First-principles data

At the DFT-r2SCAN level, the point defect In_Mg (site 3 of 3) in Pt3ZrMg2 (P-3m1) (substituted fraction x = 1/12) shows a substitution energy E_sub of 0.5 eV.

According to r²SCAN+SOC, the InV4C2As (11-20) surface (P-6m2) (7.6 Å thin film) has a density of states within about 0.2 eV of the Fermi energy of 0.786 states/eV per atom.

At the EAM (force field) level, WPt5 (R32) shows a bulk elastic modulus of 229 GPa.

At the MACE-MPA-0 (machine-learned potential) level, GaPt4Pd2La2 (C2) shows a bulk elastic modulus of 124 GPa.